Calculated properties

Cs1 K1 Mg1 Te2 (space group C2/m) by DFT-PBEsol → Voigt–Reuss–Hill shear modulus 5.68 GPa, E_VRH 14.92 GPa, frequency of the highest optical mode at Γ in the computed cell 255.8 1/cm, Poisson's ratio (Hill) 0.312, longitudinal sound velocity vl (polycrystalline) 2.427 km/s, polycrystalline shear wave velocity 1.267 km/s
Hf3 S8 Ti1 (space group P2), substitutional bismuth impurity at the hafnium site (BiHf) (site 2 of 3), on 1 of 6 sublattice sites by hybrid DFT (HSE06) → calculated widest gap in the density of states around EF 1.471 eV, calculated energy of the lowest unoccupied state relative to the highest occupied state 0.000 eV